{"compound": "Nb2FeTe3S3", "space_group": "Cm", "method": "MACE-MPA-0 (machine-learned potential)", "remark": "doubtful: it includes the strain energy of another functional's geometry", "E_mix (ref. FeNb2S6 and FeNb2Te6, both C2/m) [meV atom⁻¹]": -12.55}
{"compound": "Nb2FeTeS5", "space_group": "Cm", "method": "rVV10", "remark": "doubtful: the cell and its end members may not have kept one structure", "E_mix (ref. FeNb2S6 and FeNb2Te6, both C2/m) [meV atom⁻¹]": 3.833}